Calculated properties

HSE06 + spin-orbit coupling gives the AlxGa1−xAs (x = 0.5625)/AlAs heterojunction, pseudomorphic on Al0.8125Ga0.1875As(001) a CBO (second layer − the first layer) of -0.222 eV, a VBO (first layer − the second layer) of 0.261 eV, a calculated Eg(first layer) of 1.950 eV and a calculated Eg(second layer) of 1.989 eV.
r2SCAN with HSE06 band edges predicts that crystalline MoNi on amorphous HfO2 with 2 O/nm² between them (remark: a learned potential made the glass; doubtful) has a φBp of 3.618 eV.
r2SCAN+rVV10 with HSE06 band edges gives 1L WSSe (Se side down)/NiSi2(110) (remark: this method failed a lab check: a barrier's change between two contacts, against spectra) a φBn of 1.469 eV and a φBp of 0.461 eV.
HSE predicts that interstitial Cu at the SiO2/Si0.75Ge0.25(001) interface (1.66×10¹⁴/cm²) (remark: a nearly equal site gives another shift; energies inside the oxide are probably several eV too high; an idealized interface; this method failed its lab check) has an energy difference, bulk interstitial in Si0.75Ge0.25 minus principal interface site of -0.10 eV, an energy difference, interfacial interstitial minus principal interface site of 0.00 eV and an energy difference, bulk interstitial in SiO2 minus principal interface site of 1.37 eV.